Compound, Case, Theory, Remark, Result
chlorine substituting for oxygen in amorphous indium gallium zinc oxide (In:Ga:Zn = 1:2:1), "O site originally coordinated by three Zn at 1.93, 1.94 and 2.01 Å and one Ga at 2.02 Å", HSE06, a learned potential made the glass; not checked against measurements; one site in one model, "O vacancy filling energy relative to ½Cl₂ (q = 0 empty, q = +1 filled, E_F at the CBM, negative if exothermic) -2.62 eV; O vacancy filling energy relative to ½Cl₂ (q = +2 empty, q = +1 filled, E_F at the CBM, negative if exothermic) -2.36 eV"
fluorine substituting for oxygen in amorphous indium gallium zinc oxide (In:Ga:Zn = 10:1:1), "O site, originally CN = 3 with r(O–In) = 2.01, 2.12, 2.14 Å", HISS, a learned potential made the glass; not checked against measurements; one site in one model, "O vacancy filling energy relative to ½F₂ (q = 0 empty, q = +1 filled, E_F at the CBM, negative if exothermic) -4.08 eV; O vacancy filling energy relative to ½F₂ (q = +2 empty, q = +1 filled, E_F at the CBM, negative if exothermic) -5.11 eV"
fluorine substituting for oxygen in amorphous gallium zinc oxide with Ga:Zn = 1:1, "O site, d(Ga–O) = 1.80, 1.83 Å and d(Zn–O) = 1.95 Å in the defect-free cell", HSE06 (relaxed in HSE06), a learned potential made the glass; not checked against measurements; one site in one model, "O vacancy filling energy relative to ½F₂ (q = 0 empty, q = +1 filled, E_F at the CBM, negative if exothermic) -3.67 eV; O vacancy filling energy relative to ½F₂ (q = +2 empty, q = +1 filled, E_F at the CBM, negative if exothermic) -5.09 eV"
F on O's site in amorphous Ga-Zn oxide (Ga:Zn = 2:1), "at an O site originally bonded to Ga at 1.82 Å, Ga at 1.84 Å, Zn at 1.95 Å", HISS, a learned potential made the glass; not checked against measurements; one site in one model; includes a lasting rearrangement of the glass, "O vacancy filling energy relative to ½F₂ (q = 0 empty, q = +1 filled, E_F at the CBM, negative if exothermic) -4.14 eV; O vacancy filling energy relative to ½F₂ (q = +2 empty, q = +1 filled, E_F at the CBM, negative if exothermic) -5.80 eV"
nitrogen substituting for oxygen in amorphous gallium zinc oxide with Ga:Zn = 5:1, "O site, d(Ga–O) = 1.81, 1.84 Å and d(Zn–O) = 2.08 Å in the defect-free cell", DD-PBE0, "a learned potential made the glass; not checked against measurements, and a related check on crystals missed; one site in one model", "O vacancy filling energy relative to ½N₂ (q = 0 empty, q = -1 filled, E_F at the CBM, negative if exothermic) -0.96 eV; O vacancy filling energy relative to ½N₂ (q = +2 empty, q = -1 filled, E_F at the CBM, negative if exothermic) -3.27 eV"
nitrogen substituting for oxygen in amorphous indium gallium oxide with In:Ga = 1:2, "O site with Ga–O = 1.82 Å and In–O = 2.10, 2.21 Å before defect formation", HSE06 (relaxed in HSE06), "a learned potential made the glass; not checked against measurements, and a related check on crystals missed; one site in one model", "O vacancy filling energy relative to ½N₂ (q = 0 empty, q = -1 filled, E_F at the CBM, negative if exothermic) 0.24 eV; O vacancy filling energy relative to ½N₂ (q = +2 empty, q = -1 filled, E_F at the CBM, negative if exothermic) -0.48 eV"
chlorine substituting for oxygen in amorphous indium zinc oxide with In:Zn = 1:5, "on the site of a host O formerly bound to Zn (1.96 Å), Zn (1.99 Å), Zn (2.01 Å) and Zn (2.09 Å)", r²SCAN, a learned potential made the glass; not checked against measurements; one site in one model, "O vacancy filling energy relative to ½Cl₂ (q = 0 empty, q = +1 filled, E_F at the CBM, negative if exothermic) -2.35 eV; O vacancy filling energy relative to ½Cl₂ (q = +2 empty, q = +1 filled, E_F at the CBM, negative if exothermic) -1.44 eV"
chlorine substituting for oxygen in amorphous gallium zinc oxide with Ga:Zn = 1:5, "O site, d(Ga–O) = 1.80, 1.82 Å and d(Zn–O) = 1.96 Å in the defect-free cell", HSE06, a learned potential made the glass; not checked against measurements; one site in one model, "O vacancy filling energy relative to ½Cl₂ (q = 0 empty, q = +1 filled, E_F at the CBM, negative if exothermic) -0.50 eV; O vacancy filling energy relative to ½Cl₂ (q = +2 empty, q = +1 filled, E_F at the CBM, negative if exothermic) -2.13 eV"
N on O's site in amorphous In-Ga-Zn oxide (In:Ga:Zn = 3:2:1), mean over sites, DD-PBE0, "a learned potential made the glass; not checked against measurements, and a related check on crystals missed", "O vacancy filling energy relative to ½N₂ (q = 0 empty, q = -1 filled, E_F at the CBM, negative if exothermic) -0.19 eV; O vacancy filling energy relative to ½N₂ (q = +2 empty, q = -1 filled, E_F at the CBM, negative if exothermic) -0.78 eV"
chlorine substituting for oxygen in amorphous indium gallium zinc oxide (In:Ga:Zn = 2:3:1), "O site, d(Ga–O) = 1.84, 1.87 Å and d(In–O) = 2.07 Å in the defect-free cell", DD-PBE0, a learned potential made the glass; not checked against measurements; one site in one model, "O vacancy filling energy relative to ½Cl₂ (q = 0 empty, q = +1 filled, E_F at the CBM, negative if exothermic) -0.51 eV; O vacancy filling energy relative to ½Cl₂ (q = +2 empty, q = +1 filled, E_F at the CBM, negative if exothermic) -2.99 eV"
fluorine substituting for oxygen in amorphous indium gallium oxide with In:Ga = 1:5, "O site, d(Ga–O) = 1.87, 1.94 Å and d(In–O) = 2.16 Å in the defect-free cell", DD-PBE0, a learned potential made the glass; not checked against measurements; one site in one model, "O vacancy filling energy relative to ½F₂ (q = 0 empty, q = +1 filled, E_F at the CBM, negative if exothermic) -3.58 eV; O vacancy filling energy relative to ½F₂ (q = +2 empty, q = +1 filled, E_F at the CBM, negative if exothermic) -5.45 eV"
fluorine substituting for oxygen in amorphous indium gallium zinc oxide (In:Ga:Zn = 1:3:2), "O site with Ga–O = 1.87 Å and In–O = 2.07, 2.07 Å before defect formation", HSE06 (relaxed in HSE06), a learned potential made the glass; not checked against measurements; one site in one model, "O vacancy filling energy relative to ½F₂ (q = 0 empty, q = +1 filled, E_F at the CBM, negative if exothermic) -3.62 eV; O vacancy filling energy relative to ½F₂ (q = +2 empty, q = +1 filled, E_F at the CBM, negative if exothermic) -5.24 eV"
nitrogen substituting for oxygen in amorphous indium gallium zinc oxide (In:Ga:Zn = 3:1:1), "O site with Zn–O = 1.91 Å and In–O = 2.02, 2.03 Å before defect formation", r²SCAN, "a learned potential made the glass; not checked against measurements, and a related check on crystals missed; one site in one model", "O vacancy filling energy relative to ½N₂ (q = 0 empty, q = -1 filled, E_F at the CBM, negative if exothermic) 1.61 eV"
nitrogen substituting for oxygen in amorphous indium gallium zinc oxide (In:Ga:Zn = 4:2:3), "O site, originally CN = 3 with r(O–In) = 2.05, 2.10, 2.11 Å", HSE06 (relaxed in HSE06), "a learned potential made the glass; not checked against measurements, and a related check on crystals missed; one site in one model", "O vacancy filling energy relative to ½N₂ (q = 0 empty, q = -1 filled, E_F at the CBM, negative if exothermic) 1.23 eV; O vacancy filling energy relative to ½N₂ (q = +2 empty, q = -1 filled, E_F at the CBM, negative if exothermic) 0.72 eV"
fluorine substituting for oxygen in amorphous gallium zinc oxide with Ga:Zn = 1:2, "O site with d(O–Ga) = 1.87 Å and d(O–Zn) = 1.99, 2.20, 2.21 Å in the defect-free cell", DD-PBE0, a learned potential made the glass; not checked against measurements; one site in one model, "O vacancy filling energy relative to ½F₂ (q = 0 empty, q = +1 filled, E_F at the CBM, negative if exothermic) -3.37 eV; O vacancy filling energy relative to ½F₂ (q = +2 empty, q = +1 filled, E_F at the CBM, negative if exothermic) -5.65 eV"
fluorine substituting for oxygen in amorphous indium gallium zinc oxide (In:Ga:Zn = 2:1:1), "O site, d(Ga–O) = 1.83, 1.84 Å and d(Zn–O) = 2.03 Å in the defect-free cell", HISS, a learned potential made the glass; not checked against measurements; one site in one model, "O vacancy filling energy relative to ½F₂ (q = 0 empty, q = +1 filled, E_F at the CBM, negative if exothermic) -4.73 eV; O vacancy filling energy relative to ½F₂ (q = +2 empty, q = +1 filled, E_F at the CBM, negative if exothermic) -4.58 eV"
F on O's site in amorphous Ga2O3, "at an O site originally bonded to Ga at 1.83 Å, Ga at 1.93 Å, Ga at 1.95 Å", HISS, a learned potential made the glass; not checked against measurements; one site in one model, "O vacancy filling energy relative to ½F₂ (q = 0 empty, q = +1 filled, E_F at the CBM, negative if exothermic) -3.77 eV; O vacancy filling energy relative to ½F₂ (q = +2 empty, q = +1 filled, E_F at the CBM, negative if exothermic) -5.88 eV"
F on O's site in amorphous In-Ga-Zn oxide (In:Ga:Zn = 1:1:2), "at an O site originally bonded to Ga at 1.92 Å, Zn at 1.94 Å, Zn at 2.03 Å, In at 2.20 Å", HSE06 (relaxed in HSE06), a learned potential made the glass; not checked against measurements; one site in one model, "O vacancy filling energy relative to ½F₂ (q = 0 empty, q = +1 filled, E_F at the CBM, negative if exothermic) -4.42 eV; O vacancy filling energy relative to ½F₂ (q = +2 empty, q = +1 filled, E_F at the CBM, negative if exothermic) -4.46 eV"
substitutional N at the O site in low-density amorphous InGaZnO₄ (ρ = 4.75 g/cm³), "O site, original bond lengths 1.83 Å (Ga), 2.00 Å (Zn), 2.06 Å (In)", HSE06 (relaxed in HSE06), "a learned potential made the glass; not checked against measurements, and a related check on crystals missed; one site in one model", "O vacancy filling energy relative to ½N₂ (q = 0 empty, q = -1 filled, E_F at the CBM, negative if exothermic) 0.08 eV; O vacancy filling energy relative to ½N₂ (q = +2 empty, q = -1 filled, E_F at the CBM, negative if exothermic) -0.78 eV"
nitrogen substituting for oxygen in amorphous indium gallium zinc oxide (In:Ga:Zn = 2:1:2), "O site with d(O–Ga) = 1.90 Å and d(O–Zn) = 2.05, 2.05, 2.05 Å in the defect-free cell", HISS, "a learned potential made the glass; not checked against measurements, and a related check on crystals missed; one site in one model", "O vacancy filling energy relative to ½N₂ (q = 0 empty, q = -1 filled, E_F at the CBM, negative if exothermic) -0.62 eV; O vacancy filling energy relative to ½N₂ (q = +2 empty, q = -1 filled, E_F at the CBM, negative if exothermic) -0.28 eV"
Cl on O's site in amorphous In-Ga-Zn oxide (In:Ga:Zn = 1:1:4), "at an O site originally bonded to Zn at 1.97 Å, Zn at 1.97 Å, In at 2.08 Å, In at 2.48 Å", HSE06 (relaxed in HSE06), a learned potential made the glass; not checked against measurements; one site in one model; includes a lasting rearrangement of the glass, "O vacancy filling energy relative to ½Cl₂ (q = 0 empty, q = +1 filled, E_F at the CBM, negative if exothermic) -1.73 eV; O vacancy filling energy relative to ½Cl₂ (q = +2 empty, q = +1 filled, E_F at the CBM, negative if exothermic) -2.11 eV"
fluorine substituting for oxygen in amorphous indium zinc oxide with In:Zn = 1:1, "O site, original bond lengths Zn–O 1.96 Å, In–O 2.09 Å, In–O 2.14 Å, Zn–O 2.22 Å", r²SCAN, a learned potential made the glass; not checked against measurements; one site in one model, "O vacancy filling energy relative to ½F₂ (q = 0 empty, q = +1 filled, E_F at the CBM, negative if exothermic) -5.29 eV; O vacancy filling energy relative to ½F₂ (q = +2 empty, q = +1 filled, E_F at the CBM, negative if exothermic) -4.08 eV"
fluorine substituting for oxygen in amorphous indium zinc oxide with In:Zn = 1:3, "O site originally coordinated by three Zn at 1.93, 2.02 and 2.03 Å and one In at 2.11 Å", HSE06 (relaxed in HSE06), a learned potential made the glass; not checked against measurements; one site in one model, "O vacancy filling energy relative to ½F₂ (q = +2 empty, q = +1 filled, E_F at the CBM, negative if exothermic) -4.32 eV"
Cl on O's site in amorphous In-Ga-Zn oxide (In:Ga:Zn = 1:3:6), "at an O site originally bonded to Ga at 1.83 Å, Zn at 2.04 Å, In at 2.13 Å", r²SCAN, a learned potential made the glass; not checked against measurements; one site in one model, "O vacancy filling energy relative to ½Cl₂ (q = 0 empty, q = +1 filled, E_F at the CBM, negative if exothermic) -2.94 eV; O vacancy filling energy relative to ½Cl₂ (q = +2 empty, q = +1 filled, E_F at the CBM, negative if exothermic) -2.56 eV"
N on O's site in amorphous In-Ga-Zn oxide (In:Ga:Zn = 5:1:6), "at an O site originally bonded to In at 2.03 Å, Zn at 2.05 Å, In at 2.09 Å, Zn at 2.44 Å", DD-PBE0, "a learned potential made the glass; not checked against measurements, and a related check on crystals missed; one site in one model", "O vacancy filling energy relative to ½N₂ (q = 0 empty, q = -1 filled, E_F at the CBM, negative if exothermic) 1.64 eV; O vacancy filling energy relative to ½N₂ (q = +2 empty, q = -1 filled, E_F at the CBM, negative if exothermic) 0.71 eV"
chlorine substituting for oxygen in amorphous indium gallium oxide with In:Ga = 3:1, "O site, d(Ga–O) = 1.84, 1.88 Å and d(In–O) = 2.18 Å in the defect-free cell", HSE06, a learned potential made the glass; not checked against measurements; one site in one model, "O vacancy filling energy relative to ½Cl₂ (q = 0 empty, q = +1 filled, E_F at the CBM, negative if exothermic) -1.74 eV; O vacancy filling energy relative to ½Cl₂ (q = +2 empty, q = +1 filled, E_F at the CBM, negative if exothermic) -1.50 eV"
fluorine substituting for oxygen in amorphous indium zinc oxide with In:Zn = 5:1, mean of the values at the individual sites, HSE06 (relaxed in HSE06), a learned potential made the glass; not checked against measurements; the sites that gave a value needn't be typical, "O vacancy filling energy relative to ½F₂ (q = +2 empty, q = +1 filled, E_F at the CBM, negative if exothermic) -3.91 eV; O vacancy filling energy relative to ½F₂ (q = 0 empty, q = +1 filled, E_F at the CBM, negative if exothermic) -4.99 eV"
F on O's site in amorphous In-Zn oxide (In:Zn = 1:2), "at an O site originally bonded to Zn at 1.86 Å, Zn at 1.90 Å, Zn at 1.90 Å", HSE06 (relaxed in HSE06), a learned potential made the glass; not checked against measurements; one site in one model, "O vacancy filling energy relative to ½F₂ (q = 0 empty, q = +1 filled, E_F at the CBM, negative if exothermic) -4.16 eV; O vacancy filling energy relative to ½F₂ (q = +2 empty, q = +1 filled, E_F at the CBM, negative if exothermic) -4.61 eV"
fluorine substituting for oxygen in amorphous indium gallium oxide with In:Ga = 1:1, "O site, d(Ga–O) = 1.84, 1.84 Å and d(In–O) = 2.18 Å in the defect-free cell", r²SCAN, a learned potential made the glass; not checked against measurements; one site in one model, "O vacancy filling energy relative to ½F₂ (q = 0 empty, q = +1 filled, E_F at the CBM, negative if exothermic) -4.60 eV; O vacancy filling energy relative to ½F₂ (q = +2 empty, q = +1 filled, E_F at the CBM, negative if exothermic) -4.09 eV"
nitrogen substituting for oxygen in amorphous indium gallium zinc oxide (In:Ga:Zn = 2:1:3), "O site, d(Zn–O) = 1.88, 1.92 Å and d(In–O) = 2.04 Å in the defect-free cell", DD-PBE0, "a learned potential made the glass; not checked against measurements, and a related check on crystals missed; one site in one model", "O vacancy filling energy relative to ½N₂ (q = 0 empty, q = -1 filled, E_F at the CBM, negative if exothermic) 0.91 eV; O vacancy filling energy relative to ½N₂ (q = +2 empty, q = -1 filled, E_F at the CBM, negative if exothermic) 0.00 eV"
N on O's site in amorphous In-Zn oxide (In:Zn = 2:1), "at an O site originally bonded to In at 2.10 Å, In at 2.18 Å, In at 2.26 Å, In at 2.26 Å", r²SCAN, "a learned potential made the glass; not checked against measurements, and a related check on crystals missed; one site in one model", "O vacancy filling energy relative to ½N₂ (q = 0 empty, q = -1 filled, E_F at the CBM, negative if exothermic) 1.16 eV; O vacancy filling energy relative to ½N₂ (q = +2 empty, q = -1 filled, E_F at the CBM, negative if exothermic) 2.36 eV"
F on O's site in amorphous In-Ga-Zn oxide (In:Ga:Zn = 3:1:2), "at an O site originally bonded to In at 2.09 Å, In at 2.10 Å, In at 2.15 Å", HISS, a learned potential made the glass; not checked against measurements; one site in one model, "O vacancy filling energy relative to ½F₂ (q = 0 empty, q = +1 filled, E_F at the CBM, negative if exothermic) -4.55 eV; O vacancy filling energy relative to ½F₂ (q = +2 empty, q = +1 filled, E_F at the CBM, negative if exothermic) -4.22 eV"